Calculations on CaPtSi3 (I4mm) with r²SCAN yield a 5d-projected electron count per Pt site in the occupied bands of 9.0, a platinum 5d band centre (filled states only, Fermi level at zero) of -4.83 eV, a 3p-projected electron count per Si site in the occupied bands of 3.0 and a silicon 3p band centre (filled states only, Fermi level at zero) of -4.19 eV.
Calculations on C16H12I2N4 (P2_1/c) with r2SCAN+rVV10 yield an energy spacing of the two uppermost valence bands of 0.00 eV.
With r²SCAN, we obtain for Y8NSe3S4 (R-3m) a mean Bader atomic volume of yttrium of 15.5 Å3, a mean Bader atomic volume of nitrogen of 18.9 Å3, a mean Bader atomic volume of selenium of 30.0 Å3 and a mean Bader atomic volume of sulfur of 27.6 Å3.
Calculations on Sc3IrCu2 (P-3m1) with r²SCAN yield a Fermi-level density of states g(EF) in the presence of SOC of 0.58 per eV per atom and an E_coh with spin-orbit coupling of 4.95 eV per atom.
Calculations on SrY3Se4 (Cmmm) with r2SCAN+rVV10 yield an imaginary dielectric function ε2 (interband only) at 0.5 eV of 33, an imaginary dielectric function ε2 (interband only) at 0.75 eV of 9.2, an imaginary dielectric function ε2 (interband only) at 1 eV of 3.4, an imaginary dielectric function ε2 (interband only) at 1.25 eV of 2.0, an imaginary dielectric function ε2 (interband only) at 1.5 eV of 1.6 and an imaginary dielectric function ε2 (interband only) at 2 eV of 1.4.
Calculations on C16H14INS (P-1) with r2SCAN+rVV10 yield a 3p-projected electron count per S site in the occupied bands of 3.7, a VBM-referenced center of mass of the occupied S 3p partial DOS of -3.78 eV, a 5p-projected electron count per I site in the occupied bands of 5.7 and a VBM-referenced center of mass of the occupied I 5p partial DOS of -0.18 eV.
Calculations on BiNiTeO6 (P-31c) with r2SCAN+U yield an average Bi Bader charge of 2.18 e, an average Ni Bader charge of 1.44 e, an average Te Bader charge of 3.40 e and an average O Bader charge of -1.17 e.
With r²SCAN, we obtain for YPd2Ga2 (I4/mmm) a CIELAB lightness of 82, an a* (CIELAB colour) of -2, a color parameter b* of 24 and a C* value in CIELAB color space of 24.
With HSE, we obtain for C8H23Cl2N3V (Cc) a theoretical lowest direct bandgap of 4.25 eV.
With r²SCAN, we obtain for TaNb2W2Mo4 (C2/m) a shear modulus of 105 GPa, an E of 276 GPa, a lateral contraction ratio ν of 0.32, a calculated density of 12.6 g cm⁻³, a bulk modulus B of 252 GPa and a universal anisotropy index A^U of 0.32.
Calculations on Ba2BiGeS5 (Cmc2_1) with r2SCAN+rVV10 yield a shear modulus of 22.3 GPa, an E of 57.3 GPa, a lateral contraction ratio ν of 0.28, a calculated density of 4.93 g cm⁻³, a bulk modulus B of 41.3 GPa and a universal anisotropy index A^U of 0.89.
Calculations on IrCu5Zn6 (Cmmm) with r²SCAN yield an Ir 5d partial density of states at the Fermi level per eV per Ir atom of 0.73, a Cu 3d partial density of states at the Fermi level per eV per Cu atom of 0.097 and a Zn 3d partial density of states at the Fermi level per eV per Zn atom of 0.008.
Calculations on Cs3RbAu2Bi2 (Pm) with HSE yield a theoretical lowest direct bandgap of 1.39 eV, a bandgap calculated with spin–orbit coupling (SOC) of 1.37 eV and a theoretical Eg^dir (with SOC) of 1.42 eV.
Calculations on Ag2Au3Sn2 (C2/m) with r²SCAN yield a 5p-projected electron count per Sn site in the occupied bands of 2.8 and a tin 5p band centre (filled states only, Fermi level at zero) of -3.54 eV.
With r²SCAN, we obtain for ordered CaIn0.8Ga0.2 (P4/mmm) a mean Bader atomic volume of calcium of 15.4 Å3, a mean Bader atomic volume of indium of 40.5 Å3 and a mean Bader atomic volume of gallium of 35.8 Å3.
With r2SCAN+U, we obtain for K5Ti3F14 (P4/mnc) an average K Bader charge of 0.90 e, an average Ti Bader charge of 2.21 e and an average F Bader charge of -0.80 e.
With r²SCAN, we obtain for Mg4PdPtGe2 (P-6m2) a Fermi-level density of states g(EF) in the presence of SOC of 0.21 per eV per atom.
Calculations on pyrochlore Cu2Hg2SF6 with r²SCAN yield an ε1 at 633 nm of 3.2 and an ε2 at 633 nm of 0.77.
With r2SCAN+rVV10, we obtain for Cs2LiCuCl6 (I4/mmm) a mean Bader atomic volume of cesium of 34.8 Å3, a mean Bader atomic volume of lithium of 3.8 Å3, a mean Bader atomic volume of copper of 10.5 Å3 and a mean Bader atomic volume of chlorine of 29.6 Å3.
Calculations on Ta4Nb2W5 (P-1) with r²SCAN yield an enthalpy of formation of 0.0 eV per atom.
With r²SCAN, we obtain for LaYNpO6 (P-31c) a magnetization M of 0.1 μB per atom.
Calculations on Hf2WRu5B2 (P4/mbm) with r²SCAN yield a Fermi-level density of states g(EF) in the presence of SOC of 0.17 per eV per atom and an E_coh with spin-orbit coupling of 6.90 eV per atom.
With r²SCAN, we obtain for Ca8InN4 (I4/m) a saturation magnetization of 0.040 T and a spin polarisation at the Fermi level of -28 %.
Calculations on K3ScTa2O8 (P-3m1) with r²SCAN yield a valence-band hole effective mass within the ab plane of 3.2 m0 and a hole effective mass along the c axis of 3.6 m0.
Calculations on SrZrPt2Zn2 (P-3m1) with r²SCAN yield a principal EFG component Vzz at the Sr site of -6.73 ×10²¹ V/m², a Sr-site field-gradient asymmetry parameter of 0.00, a Sr quadrupolar coupling magnitude of 49.7 MHz, a highest ν_NQR(Sr) of 8.28 MHz, a principal EFG component Vzz at the Zr site of 0.62 ×10²¹ V/m² and a Zr-site field-gradient asymmetry parameter of 0.00.
Calculations on MgSnSiO5 (C2/c) with r²SCAN yield an electron effective mass for density of states calculations of 0.38 m0, a CB effective density of states at 300 K of 5.9e+18 per cm³, an energy offset of the second conduction band from the first of 3.08 eV, an effective mass of holes of 2.6 m0, a mdh* of 2.8 m0 and a Nv at 300 K of 1.2e+20 per cm³.
Calculations on CuCr5Se8 (F-43m) with HSE yield a theoretical band gap of 0.0 eV.
Calculations on RbKCd2P2 (P-3m1) with r2SCAN+rVV10 yield a hull distance of 13 meV/atom, a cohesive energy Ec of 2.38 eV per atom and a calculated density of 4.03 g cm⁻³.
With r²SCAN, we obtain for ordered Sr0.75Ca0.25Mg2 (R3m) an average Sr Bader charge of 1.18 e, an average Ca Bader charge of 1.25 e and an average Mg Bader charge of -0.60 e.
Calculations on HfTa(PO4)3 (R3c) with r²SCAN yield a principal EFG component Vzz at the Hf site of 7.84 ×10²¹ V/m², a Hf-site field-gradient asymmetry parameter of 0.00, a Hf quadrupolar coupling magnitude of 639 MHz, a highest ν_NQR(Hf) of 137 MHz, a principal EFG component Vzz at the Ta site of 0.30 ×10²¹ V/m² and a Ta-site field-gradient asymmetry parameter of 0.00.
Calculations on LaY2Se3 (Immm) with r2SCAN+rVV10 yield an imaginary dielectric function ε2 (interband only) at 3 eV of 1.6 and an imaginary dielectric function ε2 (interband only) at 5 eV of 6.5.
With r2SCAN+rVV10, we obtain for La2SeS2 (Immm) an electron effective mass for density of states calculations of 0.88 m0, a CB effective density of states at 300 K of 2.1e+19 per cm³, an energy offset of the second conduction band from the first of 0.86 eV, an effective mass of holes of 0.83 m0, a mdh* of 1.8 m0 and a Nv at 300 K of 6e+19 per cm³.